Computed values

Compound  Space group  Functional  Result
CoCa2Si2O7  P-421m  r2SCAN+U  main component Vzz of the EFG tensor at Ca -2.85 ×10²¹ V/m²; (Vxx − Vyy)/Vzz at the Ca site 0.50; Ca quadrupolar coupling constant CQ (absolute value) 2.81 MHz; Ca NQR frequency ν_NQR (highest line) 0.588 MHz; main component Vzz of the EFG tensor at Co 1.04 ×10²¹ V/m²; (Vxx − Vyy)/Vzz at the Co site 0.00
Pt9Ca2Sr  R-3m  r2SCAN  nearest-neighbour spacing d(Pt–Pt) 2.68 Å; shortest Ca–Pt bond length 3.10 Å; shortest Sr–Pt bond length 3.13 Å
C16H10F10KNO  P-1  r2SCAN+rVV10 shifted to the HSE06 gap  refractive index at 589 nm in a direction 21° from the b axis 1.51; refractive index n at 29° from [100] (λ = 589 nm) 1.67; index of refraction at 589 nm for light polarized 31° from the c-axis 1.87
InRh5Y2Ge2  P4/mbm  r2SCAN  hyperbolic bandwidth 0.00 eV; average interband contribution to Im(ε) in the 800–2500 nm range 34